{"formula": "K3CaHAs2O8", "sg": "C2/m", "xc": "r2SCAN", "elastic shear modulus [GPa]": 29.1, "Young modulus [GPa]": 73.8, "Poisson coefficient": 0.27, "density [g/cm3]": 3.19, "bulk modulus [GPa]": 52.5, "universal elastic anisotropy index": 0.93}